DFT results

* Li4Tm3YS8 [R-3m]: r²SCAN first-neighbor distance r(Tm–S) 2.69 angstrom, first-neighbor distance r(Li–S) 2.70 angstrom, first-neighbor distance r(Y–S) 2.72 angstrom
* CsK2Sb2Br9 [P-3m1]: r2SCAN+rVV10 first-neighbor distance r(Sb–Br) 2.66 angstrom, first-neighbor distance r(K–Br) 3.70 angstrom, first-neighbor distance r(Cs–Br) 3.88 angstrom
* La2Au4GaSi3 [P-4m2, No. 115]: r²SCAN first-neighbor distance r(Au–Si) 2.47 angstrom, first-neighbor distance r(Au–Ga) 2.58 angstrom, first-neighbor distance r(La–Si) 3.32 angstrom
* Sc3Ge2S [Immm, No. 71]: r²SCAN first-neighbor distance r(Sc–S) 2.65 angstrom, first-neighbor distance r(Sc–Ge) 2.71 angstrom
* SrCu2Si [Cmcm]: r²SCAN first-neighbor distance r(Cu–Si) 2.41 angstrom, first-neighbor distance r(Sr–Cu) 3.17 angstrom
* Li2PaS3 [C2/m]: r²SCAN first-neighbor distance r(Li–S) 2.69 angstrom, first-neighbor distance r(Pa–S) 2.73 angstrom
* CsRbTl2Te2 [P-3m1]: r2SCAN+rVV10 first-neighbor distance r(Tl–Te) 3.33 angstrom, first-neighbor distance r(Rb–Tl) 3.74 angstrom, first-neighbor distance r(Cs–Rb) 3.93 angstrom
* Sr2Ir3Zn9 [C2/c, No. 15]: r²SCAN NN Zn–Zn separation 2.53 angstrom, first-neighbor distance r(Ir–Zn) 2.58 angstrom, first-neighbor distance r(Sr–Zn) 2.99 angstrom
* Sc2HfTiAs4 [P2/m]: r²SCAN first-neighbor distance r(Ti–As) 2.65 angstrom, first-neighbor distance r(Hf–As) 2.69 angstrom, first-neighbor distance r(Sc–As) 2.70 angstrom
* FrGd2CuS4 [Cmcm, No. 63]: r2SCAN+rVV10 first-neighbor distance r(Cu–S) 2.33 angstrom, first-neighbor distance r(Gd–S) 2.72 angstrom, first-neighbor distance r(Fr–S) 3.38 angstrom
* Na4HgAs2 [R-3m, No. 166]: r2SCAN+rVV10 first-neighbor distance r(Hg–As) 2.48 angstrom, first-neighbor distance r(Na–As) 2.95 angstrom
* Ba3Cu3Sc3InO12 [I222, No. 23]: r2SCAN+U first-neighbor distance r(Cu–O) 1.94 angstrom, first-neighbor distance r(Sc–O) 2.01 angstrom, first-neighbor distance r(In–O) 2.10 angstrom, first-neighbor distance r(Ba–O) 2.67 angstrom